tetragonal Ga4Si (I4/m) was studied in MACE-MPA-0 (machine-learned potential) (remark: doubtful: it relaxed to a cell whose proportions differ from the given one's by over 8%), where its elastic constant C11 equals 52.50 GPa, its elastic constant C12 equals 54.59 GPa, its elastic constant C13 equals 60.39 GPa, its elastic constant C33 equals 79.38 GPa and its elastic constant C44 equals 14.76 GPa.